compound  symmetry  case  functional  mean density of states in a window of roughly ±0.4 eV centred on E_F [states/eV per atom]
Hf1 Mg3 Zr12  P4/mmm, #123  neutral vacant Zr site (Va_Zr) (site 2 of 5), 32-atom simulation cell  DFT (PBEsol)  1.092